{"compound": "a-In-Ga-O (cation ratio In:Ga = 1:2)", "system": "Ga atom (bonded to 5 O; to 6 O without the defect; 2.25 Å from the defect) at an O vacancy (charge +2; the missing O was bonded to 4 Ga; nearest metals Ga at 2.1 Å, Ga at 2.1 Å, Ga at 2.1 Å, Ga at 2.2 Å and Ga at 3.3 Å)", "method": "r²SCAN", "remark": "not checked against measurements; a learned potential made the glass; without the cell's charged background, about 0.2 eV higher per unit of positive charge; with the core hole its sign may differ", "Ga 1s binding energy shift in the initial-state approximation, relative to the Ga mean in the pristine film [eV]": -0.06, "initial-state Ga 1s core-level shift (CLS) from the same atom's binding energy in the pristine structure [eV]": 0.06}
{"compound": "adsorbate-free Si(100) with buckled Si-Si dimers in a p(2×2) arrangement", "system": "C atom (in C4H13N2Si; bonded to 3 H and N; C-N 1.49 Å; one of 3 alike) of reacted SiH(NMe2)3 (split into C4H13N2Si (on Si) and C2H6N (on Si)), adsorbed at an areal density of 0.85/nm²", "method": "HSE06 ΔSCF on r2SCAN+rVV10 geometries", "remark": "its lab check passed, but had no case like this; other products may be lower", "C 1s binding energy (referenced to the vacuum level of the adsorbate-free surface, calibrated to one measured line) [eV]": 291.46}